With r2SCAN, we obtain for Mn₄Na₃Te₆ (space group C2/m, No. 12) a largest site-resolved magnetic moment of 4.22 Bohr magnetons, a volume magnetization μ_0M of 0.00 T, a magnitude of the spin polarization at the Fermi level of 0.0 % and an energy by which FM order is favored over the best competing order of -101 meV per magnetic atom. Calculations on PtGdLaTe₃ (space group Cmcm, No. 63) with r2SCAN yield a largest site-resolved magnetic moment of 7.02 Bohr magnetons, a volume magnetization μ_0M of 0.00 T and an energy by which FM order is favored over the best competing order of 0.0 meV per magnetic atom. Calculations on Na2CoSe2 (space group Ibam) with r2SCAN+rVV10 yield a largest site-resolved magnetic moment of 2.21 Bohr magnetons, a volume magnetization μ_0M of 0.00 T and an energy by which FM order is favored over the best competing order of -126 meV per magnetic atom. With PBE, we obtain for Cr₂AsO₆ (space group P4₂/mnm, No. 136) a largest site-resolved magnetic moment of 1.96 Bohr magnetons, a volume magnetization μ_0M of 0.00 T, a magnitude of the spin polarization at the Fermi level of 0.0 % and an energy by which FM order is favored over the best competing order of -19 meV per magnetic atom.